Calculated properties

compound	system	method	remark	minimum approach distance at an energy of 1 eV [Å]	minimum approach distance at an energy of 3 eV [Å]	minimum approach distance at an energy of 10 eV [Å]	minimum approach distance at an energy of 30 eV [Å]	minimum approach distance at an energy of 100 eV [Å]
an isolated pair of neutral Se and Pb atoms	lowest electronic state found, head-on collision, by centre-of-mass energy	scalar-relativistic MP2	not checked against measurements; lacks spin-orbit coupling, which matters here	1.860	1.800	1.660	1.459	1.192